Simulation summary

With HSE06, we obtain for W2Mo2S5Se3 in Pm a calculated bandgap of 1.31 eV.